DFT (r2SCAN) predicts that the Sc_Ti defect in titanium silicon carbide (P6_3/mmc) (most stable of the symmetry-inequivalent sites) (remark: not checked against measurements) has a dissolution energy of Sc with elemental bulk Sc and Ti as reference states of 0.55 eV.